Compound & Symmetry & Functional & Remark & Formation energy referenced to the P6/mmm phases of HfB$_{2}$ and VB$_{2}$ [meV per atom] \\
\hline
orthorhombic hafnium vanadium boride (HfVB$_{4}$) & Immm & AM05 & doubtful: it includes the strain energy of another functional's geometry & 85.35 \\